First-principles data

| compound | space group | method | formation energy [eV/atom] |
|---|---|---|---|
| La2Rh4AgSn3 | P-4m2, No. 115 | r²SCAN | -0.69 |
| Ni9Ge2Si | P4/mmm, No. 123 | r²SCAN | -0.31 |
| ordered Hf0.5Ti0.5Ni | P21/m, No. 11 | r²SCAN | -0.45 |
| Zr2BCl2 | R-3m | r²SCAN+rVV10 | -1.66 |
| Na2RaP2 | I4/mmm | r²SCAN+rVV10 | -0.73 |
| SrYNi2P2 | P63/mmc | r²SCAN | -1.16 |
| Hf8MnPt2 | C2/m | r²SCAN | -0.39 |
| CoMn3O8 | R-3m, No. 166 | r²SCAN+U | -1.51 |